First-principles data

Formula  Symmetry  Theory  Result
Mn2FeGe  P4/mmm, No. 123  DFT (LDA)  noncollinear stabilization energy relative to the most stable collinear configuration 24.6 meV per magnetic atom; noncollinear stabilization energy with the crystal structure held fixed 26.1 meV per magnetic atom; stabilisation energy of non-coplanar magnetic order with respect to the lowest-energy planar or collinear order 0.0 meV per magnetic atom; stabilization energy of the most stable spin configuration found, collinear or not, relative to the trial's own configuration 24.6 meV per magnetic atom; angle between the closest noncollinear magnetic moments 47 °; net magnetization per magnetic atom after relaxation of the spin directions 1.77 Bohr magnetons
LiMn3O2(BO3)  Ama2, No. 40  r²SCAN+U  noncollinear stabilization energy relative to the most stable collinear configuration 3.8 meV per magnetic atom; noncollinear stabilization energy with the crystal structure held fixed 2.2 meV per magnetic atom; stabilization energy of the most stable spin configuration found, collinear or not, relative to the trial's own configuration 3.8 meV per magnetic atom; E_FM − E_min (minimum over collinear and non-collinear orders) 111 meV per magnetic atom
FeVO3  P63/mmc  r²SCAN+rVV10  noncollinear stabilization energy relative to the most stable collinear configuration 0.0 meV per magnetic atom; noncollinear stabilization energy with the crystal structure held fixed 0.0 meV per magnetic atom; stabilisation energy of non-coplanar magnetic order with respect to the lowest-energy planar or collinear order 0.0 meV per magnetic atom; stabilization energy of the most stable spin configuration found, collinear or not, relative to the trial's own configuration 0.0 meV per magnetic atom; net magnetization per magnetic atom after relaxation of the spin directions 1.64 Bohr magnetons; magnetization allowing for noncollinear spins 0.74 T
Tl4MnS3  P3m1  DFT-r2SCAN  noncollinear stabilization energy relative to the most stable collinear configuration 0.0 meV per magnetic atom; noncollinear stabilization energy with the crystal structure held fixed 0.0 meV per magnetic atom; stabilisation energy of non-coplanar magnetic order with respect to the lowest-energy planar or collinear order 0.0 meV per magnetic atom; stabilization energy of the most stable spin configuration found, collinear or not, relative to the trial's own configuration 0.0 meV per magnetic atom; net magnetization per magnetic atom after relaxation of the spin directions 0.00 Bohr magnetons; magnetization allowing for noncollinear spins 0.00 T
RbMnFeS3  C2221, No. 20  DFT-r2SCAN  noncollinear stabilization energy relative to the most stable collinear configuration 0.0 meV per magnetic atom; noncollinear stabilization energy with the crystal structure held fixed 0.0 meV per magnetic atom; stabilisation energy of non-coplanar magnetic order with respect to the lowest-energy planar or collinear order 0.0 meV per magnetic atom; stabilization energy of the most stable spin configuration found, collinear or not, relative to the trial's own configuration 0.0 meV per magnetic atom; net magnetization per magnetic atom after relaxation of the spin directions 0.00 Bohr magnetons; magnetization allowing for noncollinear spins 0.00 T
CsCrF4  P-62m, No. 189  r²SCAN+U  noncollinear stabilization energy relative to the most stable collinear configuration 0.6 meV per magnetic atom; noncollinear stabilization energy with the crystal structure held fixed 0.0 meV per magnetic atom; stabilisation energy of non-coplanar magnetic order with respect to the lowest-energy planar or collinear order 0.0 meV per magnetic atom; stabilization energy of the most stable spin configuration found, collinear or not, relative to the trial's own configuration 0.9 meV per magnetic atom; angle between the closest noncollinear magnetic moments 120 °; net magnetization per magnetic atom after relaxation of the spin directions 0.00 Bohr magnetons
Mn6Au2Sn  P4/mmm, No. 123  DFT-r2SCAN  noncollinear stabilization energy relative to the most stable collinear configuration 0.0 meV per magnetic atom; noncollinear stabilization energy with the crystal structure held fixed 0.0 meV per magnetic atom; stabilisation energy of non-coplanar magnetic order with respect to the lowest-energy planar or collinear order 0.0 meV per magnetic atom; stabilization energy of the most stable spin configuration found, collinear or not, relative to the trial's own configuration 0.0 meV per magnetic atom; net magnetization per magnetic atom after relaxation of the spin directions 0.00 Bohr magnetons; magnetization allowing for noncollinear spins 0.00 T
Cu2Fe5S8  P1, No. 1  DFT-r2SCAN  noncollinear stabilization energy relative to the most stable collinear configuration 0.0 meV per magnetic atom; noncollinear stabilization energy with the crystal structure held fixed 0.0 meV per magnetic atom; stabilisation energy of non-coplanar magnetic order with respect to the lowest-energy planar or collinear order 0.0 meV per magnetic atom; stabilization energy of the most stable spin configuration found, collinear or not, relative to the trial's own configuration 0.0 meV per magnetic atom; net magnetization per magnetic atom after relaxation of the spin directions 0.80 Bohr magnetons; magnetization allowing for noncollinear spins 0.16 T
Co3Fe3O8  C2/m, No. 12  DFT-r2SCAN  noncollinear stabilization energy relative to the most stable collinear configuration 0.0 meV per magnetic atom; noncollinear stabilization energy with the crystal structure held fixed 0.0 meV per magnetic atom; stabilisation energy of non-coplanar magnetic order with respect to the lowest-energy planar or collinear order 0.0 meV per magnetic atom; stabilization energy of the most stable spin configuration found, collinear or not, relative to the trial's own configuration 0.0 meV per magnetic atom; net magnetization per magnetic atom after relaxation of the spin directions 0.20 Bohr magnetons; magnetization allowing for noncollinear spins 0.08 T
CoCr5S8  I-4m2, No. 119  DFT-r2SCAN  noncollinear stabilization energy relative to the most stable collinear configuration 0.0 meV per magnetic atom; noncollinear stabilization energy with the crystal structure held fixed 0.0 meV per magnetic atom; stabilisation energy of non-coplanar magnetic order with respect to the lowest-energy planar or collinear order 0.0 meV per magnetic atom; stabilization energy of the most stable spin configuration found, collinear or not, relative to the trial's own configuration 0.0 meV per magnetic atom; net magnetization per magnetic atom after relaxation of the spin directions 2.17 Bohr magnetons; magnetization allowing for noncollinear spins 0.61 T
hexagonal FeInO3  -  r²SCAN+U  noncollinear stabilization energy relative to the most stable collinear configuration 13.0 meV per magnetic atom; noncollinear stabilization energy with the crystal structure held fixed 16.8 meV per magnetic atom; stabilisation energy of non-coplanar magnetic order with respect to the lowest-energy planar or collinear order 0.0 meV per magnetic atom; stabilization energy of the most stable spin configuration found, collinear or not, relative to the trial's own configuration 13.0 meV per magnetic atom; angle between the closest noncollinear magnetic moments 120 °; net magnetization per magnetic atom after relaxation of the spin directions 0.00 Bohr magnetons
L12 Mn3Ir  -  DFT-r2SCAN  noncollinear stabilization energy relative to the most stable collinear configuration 66.2 meV per magnetic atom; noncollinear stabilization energy with the crystal structure held fixed 67.3 meV per magnetic atom; stabilisation energy of non-coplanar magnetic order with respect to the lowest-energy planar or collinear order 0.0 meV per magnetic atom; stabilization energy of the most stable spin configuration found, collinear or not, relative to the trial's own configuration 66.2 meV per magnetic atom; angle between the closest noncollinear magnetic moments 120 °; net magnetization per magnetic atom after relaxation of the spin directions 0.00 Bohr magnetons